First-principles data

PBEsol predicts that TiGeO4 (Cmmm) (remark: doubtful) has a mean electronic relative permittivity of 5.978 and a long-wavelength refractive index (mean over directions) of 2.445. PBEsol predicts that RbNaS (P4/nmm) has a mean electronic relative permittivity of 3.677, a long-wavelength refractive index (mean over directions) of 1.918 and a birefringence (extraordinary less ordinary index) of 0.008.